When chalcopyrite lithium gallium telluride(110) surface is calculated with r²SCAN+rVV10, the ionization potential (IP) is 5.81 eV.
We ran GGA-PBEsol on Ru2BaSiC in Cmcm and found that its bulk modulus K is 140 GPa.
We ran r²SCAN on NaGa(PO4)F in C2/c and found that its ρ is 3.95 g/cm3, its signed distance to the hull of all other phases (positive above) is -7 meV per atom and its cohesive energy is 4.95 eV per atom.
We ran HSE06, as a correction to r²SCAN+rVV10 on Ta2VO15As3(10-1) surface in Cc and found that its ionisation potential at the HSE06 level is 9.95 eV.
We ran r²SCAN+U+rVV10 on NiSe2O7 in C2/c and found that its ρ is 3.93 g/cm3.
When Ti5O(311) surface in C2/c is calculated with r²SCAN, the work function is 3.94 eV.
When AlNiSm3O7 in P63 is calculated with r²SCAN (remark: 4f moments left out; the magnetic order is undecided), the maximum atomic magnetic moment μ_max is 1.56 Bohr magnetons, the magnetization is 0.15 T and the energy advantage of parallel spin alignment over the best alternative arrangement is 0.0 meV per magnetic atom.
When Ti8AlLu15O40 in P1 is calculated with r²SCANh, the ΔEf is -3.63 eV per atom.
We ran r²SCAN+rVV10 on Hf3AgS6 in P-31m and found that its bulk modulus K is 56 GPa.
We ran r²SCAN on CoNpC in P42/mmc and found that its net magnetization is 0.00 μB per atom.
We ran r²SCAN on WSc6N8 in R-3m and found that its net magnetization is 0.00 μB per atom.
When Pb2Y2O7 in Fd-3m (element: O) is calculated with r²SCAN, the surface V_O formation energy is 0.08 eV.